Computed values

Sr4GeTe5 in I4 / r²SCAN / n (E ⊥ c) 2.642 / refractive index for polarisation parallel to the c-axis 2.504
BaBi2F12 in P1 / r2SCAN and r2SCAN+rVV10 / refractive index for light polarized at θ = 80° from z and φ = −175° from x 1.541 / refractive index for light polarized at θ = 85° from z and φ = 94° from x 1.559 / refractive index for light polarized at θ = 11° from z and φ = −25° from x 1.569